Relaxed structures from a DFT study of Mg on Si's site next to Si on N's site in Si3N4 (P63/m)

They can include metastable forms, forms that only their symmetry keeps from distorting, and reference structures, such as a clean host or a free molecule. Many lattices were held, and may come from another functional. Learned potentials proposed many of the starting structures, and made any amorphous part.

A supercell with the defect (1 Mg, 47 N and 36 Si atoms, charge -1), relaxed in r2SCAN:
84
Lattice="3.8027 -6.5865 -5.8122 3.8027 6.5865 -5.8122 7.6055 0 5.8122" pbc="T T T"
N 6.17 -2.008 -9.416
N 9.775 -0.093 -9.417
N 6.617 2.178 -9.416
Si 9.971 -1.138 -8.072
Si 5.392 -1.515 -7.969
Si 7.398 2.689 -7.934
N 10.064 -0.263 -6.595
Si 9.866 1.476 -6.556
Si 7.8 -2.637 -6.545
N 6.228 -1.931 -6.525
Si 5.147 1.144 -6.541
N 6.595 2.074 -6.531
N 5.188 -4.528 -5.086
Si 3.591 -3.894 -5.065
N 11.405 -2.197 -5.13
N 8.613 -2.145 -5.1
Si 5.374 -1.506 -5.083
Si 12.993 -1.539 -5.076
Si 10.032 -1.163 -5.106
N 5.116 0.197 -5.098
N 12.895 0.179 -5.082
N 9.013 1.724 -5.098
Si 7.43 2.439 -5.059
N 4.623 4.473 -5.089
Si 5.989 5.533 -5.059
N 3.783 -2.185 -5.043
Si 7.889 4.546 -4.648
N 6.225 -1.899 -3.655
N 3.764 2.177 -3.65
Si 5.982 -4.973 -3.609
N 7.57 -4.323 -3.592
N 10.397 -4.314 -3.599
Si 7.801 -2.619 -3.632
N 10.064 -0.25 -3.627
Si 5.116 1.099 -3.618
Si 12.851 1.115 -3.632
Si 9.878 1.466 -3.643
N 6.585 1.969 -3.619
N 11.472 2.12 -3.643
Si 3.945 3.89 -3.635
N 10.282 4.542 -3.378
N 7.607 4.404 -2.57
Si 7.41 2.634 -2.268
Si 11.202 -3.876 -2.159
N 8.726 -2.237 -2.222
Si 10.056 -1.171 -2.175
N 12.822 0.194 -2.178
N 8.993 1.941 -2.213
N 4.798 4.403 -2.206
Si 9.263 5.093 -2.229
N 5.185 -4.565 -2.133
N 3.826 -2.182 -2.054
N 11.432 -2.18 -2.11
Si 5.432 -1.508 -2.136
Si 2.438 -1.155 -2.118
N 5.12 0.21 -2.143
N 12.569 4.282 -2.096
N 6.397 -2.035 -0.92
Si 7.873 -2.752 -0.793
N 3.767 2.257 -0.773
N 6.593 2.295 -0.808
Si 9.037 -5.469 -0.728
N 7.657 -4.458 -0.714
N 10.406 -4.406 -0.706
N 9.971 -0.218 -0.72
N 2.255 -0.146 -0.727
Si 5.173 1.257 -0.745
Si 9.789 1.503 -0.735
Si 2.194 1.574 -0.73
N 11.373 2.184 -0.737
Si 11.555 3.902 -0.743
N 9.955 4.582 -0.723
N 8.61 -2.187 0.73
Si 10.008 -1.158 0.744
N 5.333 0.531 0.713
N 8.931 1.925 0.718
Si 7.364 2.679 0.708
Mg 6.367 -1.085 0.753
N 9.956 -0.225 2.211
Si 5.181 1.267 2.173
Si 9.776 1.504 2.183
Si 7.93 -2.775 2.263
N 5.232 0.227 3.604
N 8.968 2.003 3.624

A supercell with the defect (1 Mg, 47 N and 36 Si atoms, charge -1), relaxed in HSE06:
84
Lattice="3.8027 -6.5865 -5.8122 3.8027 6.5865 -5.8122 7.6055 0 5.8122" pbc="T T T"
N 6.171 -2.008 -9.417
N 9.776 -0.09 -9.418
N 6.616 2.179 -9.416
Si 9.972 -1.136 -8.073
Si 5.393 -1.516 -7.969
Si 7.395 2.691 -7.933
N 10.062 -0.261 -6.596
Si 9.866 1.477 -6.556
Si 7.802 -2.637 -6.546
N 6.229 -1.932 -6.526
Si 5.146 1.144 -6.54
N 6.593 2.079 -6.529
N 5.187 -4.529 -5.086
Si 3.59 -3.893 -5.065
N 11.405 -2.197 -5.132
N 8.614 -2.146 -5.1
Si 5.374 -1.508 -5.084
Si 12.993 -1.54 -5.077
Si 10.032 -1.161 -5.107
N 5.119 0.196 -5.097
N 12.893 0.179 -5.082
N 9.014 1.726 -5.098
Si 7.429 2.438 -5.057
N 4.622 4.475 -5.091
Si 5.987 5.535 -5.057
N 3.784 -2.185 -5.043
Si 7.886 4.547 -4.629
N 6.225 -1.903 -3.656
N 3.764 2.177 -3.651
Si 5.98 -4.971 -3.608
N 7.569 -4.323 -3.59
N 10.398 -4.316 -3.6
Si 7.802 -2.62 -3.631
N 10.063 -0.249 -3.628
Si 5.115 1.096 -3.617
Si 12.851 1.114 -3.631
Si 9.879 1.469 -3.643
N 6.583 1.969 -3.619
N 11.474 2.119 -3.642
Si 3.946 3.89 -3.636
N 10.281 4.535 -3.378
N 7.606 4.404 -2.571
Si 7.409 2.635 -2.27
Si 11.201 -3.875 -2.159
N 8.727 -2.237 -2.221
Si 10.057 -1.169 -2.175
N 12.823 0.194 -2.177
N 8.993 1.942 -2.213
N 4.798 4.404 -2.207
Si 9.264 5.091 -2.23
N 5.183 -4.565 -2.132
N 3.826 -2.181 -2.05
N 11.433 -2.18 -2.109
Si 5.433 -1.512 -2.137
Si 2.442 -1.152 -2.117
N 5.123 0.208 -2.142
N 12.57 4.287 -2.097
N 6.398 -2.04 -0.921
Si 7.876 -2.754 -0.793
N 3.767 2.258 -0.776
N 6.594 2.292 -0.81
Si 9.037 -5.471 -0.728
N 7.659 -4.46 -0.714
N 10.405 -4.406 -0.707
N 9.973 -0.216 -0.72
N 2.26 -0.144 -0.726
Si 5.173 1.257 -0.746
Si 9.789 1.506 -0.735
Si 2.194 1.575 -0.73
N 11.374 2.185 -0.739
Si 11.556 3.903 -0.746
N 9.956 4.584 -0.725
N 8.612 -2.186 0.73
Si 10.01 -1.156 0.744
N 5.331 0.532 0.712
N 8.933 1.927 0.718
Si 7.363 2.679 0.707
Mg 6.36 -1.089 0.753
N 9.959 -0.223 2.21
Si 5.18 1.267 2.173
Si 9.777 1.506 2.183
Si 7.934 -2.775 2.262
N 5.233 0.226 3.603
N 8.967 2.002 3.625

A supercell with the defect (1 Mg, 47 N and 36 Si atoms, charge -1), relaxed in PBEsol:
84
Lattice="3.8027 -6.5865 -5.8122 3.8027 6.5865 -5.8122 7.6055 0 5.8122" pbc="T T T"
N 6.176 -2.028 -9.416
N 9.783 -0.093 -9.426
N 6.594 2.177 -9.416
Si 9.987 -1.137 -8.079
Si 5.397 -1.536 -7.966
Si 7.372 2.692 -7.932
N 10.07 -0.258 -6.599
Si 9.847 1.479 -6.557
Si 7.815 -2.645 -6.545
N 6.236 -1.946 -6.521
Si 5.136 1.129 -6.54
N 6.574 2.077 -6.529
N 5.174 -4.521 -5.087
Si 3.57 -3.898 -5.064
N 11.401 -2.203 -5.13
N 8.622 -2.149 -5.097
Si 12.997 -1.562 -5.077
Si 5.378 -1.527 -5.077
Si 10.036 -1.153 -5.107
N 5.105 0.178 -5.097
N 12.892 0.159 -5.083
N 8.985 1.716 -5.101
Si 7.412 2.482 -5.063
N 4.641 4.468 -5.091
Si 6.031 5.513 -5.061
N 3.78 -2.19 -5.036
Si 7.986 4.583 -4.687
N 3.757 2.171 -3.653
Si 5.969 -4.97 -3.612
N 7.563 -4.331 -3.593
N 10.375 -4.322 -3.599
Si 7.81 -2.627 -3.63
N 6.23 -1.912 -3.642
N 10.065 -0.243 -3.626
Si 5.106 1.088 -3.622
Si 12.838 1.094 -3.632
Si 9.86 1.476 -3.648
N 6.56 1.991 -3.629
N 11.465 2.109 -3.649
Si 3.962 3.883 -3.636
N 10.278 4.529 -3.404
N 7.61 4.404 -2.578
Si 7.391 2.649 -2.277
Si 11.178 -3.877 -2.156
N 8.732 -2.244 -2.217
Si 10.059 -1.163 -2.173
N 12.817 0.176 -2.176
N 8.976 1.949 -2.216
N 4.812 4.397 -2.206
Si 9.26 5.074 -2.237
N 5.168 -4.56 -2.136
N 11.428 -2.184 -2.101
Si 5.437 -1.521 -2.122
Si 2.446 -1.144 -2.116
N 5.115 0.197 -2.145
N 12.584 4.276 -2.099
N 3.826 -2.182 -2.04
N 6.392 -2.034 -0.879
Si 7.878 -2.764 -0.791
N 3.762 2.249 -0.773
N 6.573 2.293 -0.813
Si 9.02 -5.489 -0.728
N 7.646 -4.467 -0.711
N 10.381 -4.409 -0.704
N 9.965 -0.208 -0.72
N 2.254 -0.141 -0.725
Si 5.163 1.242 -0.748
Si 9.775 1.517 -0.738
Si 2.182 1.579 -0.73
N 11.367 2.179 -0.741
Si 11.568 3.896 -0.744
N 9.959 4.563 -0.73
N 8.611 -2.173 0.731
Si 10.02 -1.146 0.745
N 5.334 0.498 0.711
N 8.909 1.921 0.717
Si 7.337 2.676 0.707
Mg 6.554 -1 0.761
N 9.951 -0.216 2.212
Si 5.163 1.247 2.173
Si 9.765 1.516 2.183
Si 7.943 -2.79 2.265
N 5.225 0.21 3.601
N 8.951 2.007 3.625

A supercell with the defect (1 Mg, 47 N and 36 Si atoms, charge -1), relaxed in RPBE:
84
Lattice="3.8027 -6.5865 -5.8122 3.8027 6.5865 -5.8122 7.6055 0 5.8122" pbc="T T T"
N 6.177 -2.025 -9.417
N 9.777 -0.099 -9.427
N 6.597 2.173 -9.416
Si 9.987 -1.14 -8.079
Si 5.397 -1.533 -7.967
Si 7.374 2.689 -7.932
N 10.066 -0.261 -6.598
Si 9.844 1.475 -6.555
Si 7.812 -2.644 -6.544
N 6.237 -1.939 -6.52
Si 5.137 1.129 -6.54
N 6.576 2.072 -6.53
N 5.174 -4.526 -5.086
Si 3.572 -3.902 -5.064
N 11.402 -2.203 -5.131
N 8.618 -2.148 -5.097
Si 12.998 -1.559 -5.079
Si 5.379 -1.524 -5.076
Si 10.034 -1.156 -5.107
N 5.105 0.18 -5.096
N 12.896 0.162 -5.083
N 8.979 1.712 -5.1
Si 7.411 2.489 -5.065
N 4.643 4.467 -5.09
Si 6.037 5.507 -5.063
N 3.781 -2.192 -5.033
Si 8.001 4.588 -4.718
N 3.757 2.171 -3.653
Si 5.968 -4.978 -3.612
N 7.561 -4.333 -3.594
N 10.378 -4.327 -3.6
Si 7.807 -2.628 -3.63
N 6.232 -1.905 -3.64
N 10.06 -0.247 -3.626
Si 5.109 1.091 -3.621
Si 12.837 1.097 -3.632
Si 9.856 1.471 -3.648
N 6.564 1.991 -3.629
N 11.46 2.11 -3.65
Si 3.961 3.884 -3.636
N 10.284 4.553 -3.409
N 7.611 4.403 -2.566
Si 7.393 2.649 -2.277
Si 11.18 -3.881 -2.156
N 8.728 -2.246 -2.217
Si 10.055 -1.167 -2.173
N 12.818 0.177 -2.177
N 8.974 1.944 -2.216
N 4.809 4.398 -2.205
Si 9.26 5.078 -2.24
N 5.167 -4.565 -2.135
N 11.427 -2.186 -2.102
Si 5.439 -1.516 -2.119
Si 2.442 -1.148 -2.115
N 5.117 0.2 -2.144
N 12.582 4.27 -2.098
N 3.827 -2.183 -2.033
N 6.393 -2.022 -0.873
Si 7.872 -2.764 -0.791
N 3.759 2.249 -0.771
N 6.575 2.29 -0.813
Si 9.02 -5.487 -0.728
N 7.643 -4.467 -0.709
N 10.384 -4.414 -0.704
N 9.958 -0.213 -0.72
N 2.246 -0.144 -0.726
Si 5.162 1.243 -0.746
Si 9.775 1.512 -0.738
Si 2.18 1.574 -0.729
N 11.366 2.177 -0.739
Si 11.567 3.895 -0.742
N 9.96 4.566 -0.732
N 8.61 -2.175 0.73
Si 10.02 -1.15 0.745
N 5.328 0.493 0.711
N 8.905 1.911 0.717
Si 7.339 2.675 0.706
Mg 6.594 -0.969 0.759
N 9.944 -0.221 2.213
Si 5.163 1.246 2.172
Si 9.765 1.511 2.183
Si 7.937 -2.789 2.264
N 5.225 0.213 3.601
N 8.95 2.001 3.625
